Simulation summary

We ran HSE06 on La8Ge5Sb in I-4 and found that its density of states within about 0.4 eV of the Fermi energy is 0.514 states/eV per atom.

We ran PBEsol on the (10-10) ZrTa2 surface in P63/mmc (4.8 Å film) and found that its density of states within about 0.2 eV of the Fermi energy is 1.351 states/eV per atom.